Calculated properties

Calculations on W on Ge's site in rutile GeO2 [P42/mnm] (charge +1, 1 unpaired electron) with HSE yield a smallest eigenvalue of the on-site force-constant matrix of W of 34.0 eV/Å², an intermediate principal on-site spring constant k_mid of tungsten of 35.5 eV/Å² and a largest eigenvalue of the on-site force-constant matrix of W of 56.0 eV/Å².